First-principles data

According to HSE, an N dangling bond (backed by two Al and one Ga) with added H near the interface of SiO2 on the polar faces of Al0.25Ga0.75N (depth 1.0 Å in the Al0.25Ga0.75N, N-polar (000-1) face against SiO2, interface 2) (remark: one site in one model; shallow levels aren't counted; a lower structure may be missing) has a thermodynamically stable charge state for all Fermi levels in the Al0.25Ga0.75N gap of 0.00 e.
According to HISS, an N dangling bond (backed by three Al) with added H near the interface of Al2O3 on Al0.25Ga0.75N(0001) (depth 1.3 Å in the Al0.25Ga0.75N, N-polar (000-1) face against Al2O3, interface 2) (remark: one site in one model; shallow levels aren't counted; a lower structure may be missing) has a thermodynamically stable charge state for all Fermi levels in the Al0.25Ga0.75N gap of 0.00 e.